First-principles data

B4 C1 (010) surface (No. 8) by DFT-r2SCAN → surface energy per unit area 3.80 J m⁻²
orthorhombic Mn2B (Fddd), (011) surface by DFT-r2SCAN → surface energy per unit area 2.38 J m⁻²
MgAgAs-type ScAuSn (331) surface by DFT-r2SCAN (remark: may be polar) → surface energy per unit area 1.45 J m⁻²
Ir1 O4 Sc1 (100) surface (No. 14) by DFT-r2SCAN → surface energy per unit area 1.15 J m⁻²
Br2 In1 Rb1 (11-26) surface (No. 166) by r2SCAN+rVV10 (remark: perhaps lowered by a distortion) → surface energy per unit area 0.19 J m⁻²
Ca2MoO5 (C2), (010) surface by DFT-r2SCAN (remark: may be polar) → surface energy per unit area 0.81 J m⁻²
Co1 Ga3 Tm1 (001) surface (No. 62) by DFT-r2SCAN → surface energy per unit area 1.62 J m⁻²
rocksaline MgMoN2 (10-13) surface by DFT-r2SCAN → surface energy per unit area 2.78 J m⁻²
Au1 Ga1 (100) surface (No. 62) by DFT-r2SCAN → surface energy per unit area 0.92 J m⁻²
Bi2 La1 Mg2 (0001) surface (No. 164) by DFT-r2SCAN → surface energy per unit area 0.49 J m⁻²
B2 C1 Ce1 Rh2 (001) surface (No. 139) by DFT-r2SCAN → surface energy per unit area 1.91 J m⁻²
S1 Si1 Te1 (10-1) surface (No. 12) by DFT-r2SCAN → surface energy per unit area 0.04 J m⁻²
MgTi3N4 (Cmmm), (010) surface by DFT-r2SCAN → surface energy per unit area 1.37 J m⁻²
B2 Cr1 Ta2 (100) surface (No. 127), no spin by DFT-PBEsol → surface energy per unit area 4.09 J m⁻²
ilmenite-type CuVO3 (10-11) surface (No. 148) by DFT-r2SCAN → surface energy per unit area 0.78 J m⁻²
C4 F12 S2 (102) surface (No. 14) by r2SCAN+D4 → surface energy per unit area 0.09 J m⁻²